Simulation summary

We ran r2SCAN on Ca2Ag3 in Cmce and found that its EFG V<sub>zz</sub> (Ca) is -1.21 ×10²¹ V/m², its EFG asymmetry (Ca) is 0.43, its Ca quadrupolar coupling constant C<sub>Q</sub> (absolute value) is 1.20 MHz and its highest Ca NQR frequency is 0.251 MHz.
When In<sub>3</sub>Mg<sub>8</sub>Sn<sub>2</sub> in Cmmm is calculated with r2SCAN, the EFG V<sub>zz</sub> (Sn) is 6.59 ×10²¹ V/m² and the EFG asymmetry (Sn) is 0.24.
When C<sub>2</sub>CaF<sub>6</sub>O<sub>6</sub>S<sub>2</sub> in R-3 is calculated with r2SCAN+rVV10, the EFG V<sub>zz</sub> (Ca) is -0.79 ×10²¹ V/m², the EFG asymmetry (Ca) is 0.00, the Ca quadrupolar coupling constant C<sub>Q</sub> (absolute value) is 0.776 MHz, the highest Ca NQR frequency is 0.166 MHz, the EFG V<sub>zz</sub> (C) is -3.10 ×10²¹ V/m² and the EFG asymmetry (C) is 0.00.
When CoCuPd<sub>4</sub> in P4/mmm is calculated with r2SCAN, the EFG V<sub>zz</sub> (Co) is -5.00 ×10²¹ V/m², the EFG asymmetry (Co) is 0.00, the Co quadrupolar coupling constant C<sub>Q</sub> (absolute value) is 50.8 MHz, the highest Co NQR frequency is 10.9 MHz, the EFG V<sub>zz</sub> (Cu) is -0.90 ×10²¹ V/m² and the EFG asymmetry (Cu) is 0.00.
We ran r2SCAN on BiHfSbO6 in P-31c and found that its EFG V<sub>zz</sub> (Bi) is -4.22 ×10²¹ V/m², its EFG asymmetry (Bi) is 0.00, its Bi quadrupolar coupling constant C<sub>Q</sub> (absolute value) is 43.1 MHz, its highest Bi NQR frequency is 7.18 MHz, its EFG V<sub>zz</sub> (Hf) is 15.0 ×10²¹ V/m² and its EFG asymmetry (Hf) is 0.00.
We ran r2SCAN+rVV10 on CdGeKTe<sub>4</sub>Tl in I222 and found that its EFG V<sub>zz</sub> (Te) is 47.5 ×10²¹ V/m² and its EFG asymmetry (Te) is 0.52.
We ran r2SCAN+U on CrF<sub>6</sub>MnNa in P321 and found that its EFG V<sub>zz</sub> (Na) is -0.29 ×10²¹ V/m², its EFG asymmetry (Na) is 0.51, its Na quadrupolar coupling constant C<sub>Q</sub> (absolute value) is 0.721 MHz, its highest Na NQR frequency is 0.376 MHz, its EFG V<sub>zz</sub> (Mn) is -1.12 ×10²¹ V/m² and its EFG asymmetry (Mn) is 0.59.
When BaCr<sub>2</sub>O<sub>8</sub>Tl<sub>2</sub> in R-3m is calculated with r2SCAN, the EFG V<sub>zz</sub> (Tl) is -1.59 ×10²¹ V/m², the EFG asymmetry (Tl) is 0.00, the EFG V<sub>zz</sub> (Ba) is -19.1 ×10²¹ V/m², the EFG asymmetry (Ba) is 0.00, the Ba quadrupolar coupling constant C<sub>Q</sub> (absolute value) is 109 MHz and the highest Ba NQR frequency is 54.6 MHz.
When Ba<sub>3</sub>CdO<sub>6</sub>Ru in R-3c is calculated with r2SCAN, the EFG V<sub>zz</sub> (Ru) is 14.8 ×10²¹ V/m², the EFG asymmetry (Ru) is 0.27, the Ru quadrupolar coupling constant C<sub>Q</sub> (absolute value) is 165 MHz, the highest Ru NQR frequency is 48.8 MHz, the EFG V<sub>zz</sub> (O) is 5.17 ×10²¹ V/m² and the EFG asymmetry (O) is 0.89.
When Al<sub>3</sub>Sc<sub>3</sub>Si<sub>2</sub>Zn in P-62m is calculated with r2SCAN, the EFG V<sub>zz</sub> (Si) is -2.13 ×10²¹ V/m² and the EFG asymmetry (Si) is 0.00.
We ran r2SCAN+rVV10 on Ag<sub>2</sub>Se<sub>4</sub>SnSr in I222 and found that its EFG V<sub>zz</sub> (Sn) is 1.14 ×10²¹ V/m², its EFG asymmetry (Sn) is 0.70, its EFG V<sub>zz</sub> (Se) is 26.0 ×10²¹ V/m² and its EFG asymmetry (Se) is 0.65.
When B<sub>5</sub>CoO<sub>10</sub>Y in P2<sub>1</sub>/c is calculated with r2SCAN+U, the EFG V<sub>zz</sub> (Y) is -12.3 ×10²¹ V/m², the EFG asymmetry (Y) is 0.49, the EFG V<sub>zz</sub> (Co) is 7.19 ×10²¹ V/m², the EFG asymmetry (Co) is 0.72, the Co quadrupolar coupling constant C<sub>Q</sub> (absolute value) is 73.0 MHz and the highest Co NQR frequency is 14.8 MHz.
We ran r2SCAN+rVV10 on spinel C<sub>4</sub>HgN<sub>4</sub>Rb<sub>2</sub> and found that its EFG V<sub>zz</sub> (Rb) is -4.39 ×10²¹ V/m², its EFG asymmetry (Rb) is 0.00, its Rb quadrupolar coupling constant C<sub>Q</sub> (absolute value) is 14.2 MHz, its highest Rb NQR frequency is 7.09 MHz, its EFG V<sub>zz</sub> (Hg) is 0.00 ×10²¹ V/m² and its EFG V<sub>zz</sub> (C) is -6.06 ×10²¹ V/m².
We ran r2SCAN on N<sub>2</sub>PSZr<sub>4</sub> in P-6m2 and found that its EFG V<sub>zz</sub> (P) is -0.39 ×10²¹ V/m², its EFG asymmetry (P) is 0.00, its EFG V<sub>zz</sub> (N) is 0.01 ×10²¹ V/m², its EFG V<sub>zz</sub> (S) is 3.20 ×10²¹ V/m², its EFG asymmetry (S) is 0.00 and its S quadrupolar coupling constant C<sub>Q</sub> (absolute value) is 5.38 MHz.
When AlCa<sub>2</sub>Si<sub>3</sub>Zn<sub>4</sub> in P-4m2 is calculated with r2SCAN, the EFG V<sub>zz</sub> (Ca) is 1.26 ×10²¹ V/m², the EFG asymmetry (Ca) is 0.53, the Ca quadrupolar coupling constant C<sub>Q</sub> (absolute value) is 1.24 MHz, the highest Ca NQR frequency is 0.258 MHz, the EFG V<sub>zz</sub> (Al) is -3.12 ×10²¹ V/m² and the EFG asymmetry (Al) is 0.00.
We ran r2SCAN on Sc<sub>3</sub>SeTe<sub>2</sub> in C2/m and found that its EFG V<sub>zz</sub> (Se) is -1.52 ×10²¹ V/m² and its EFG asymmetry (Se) is 0.14.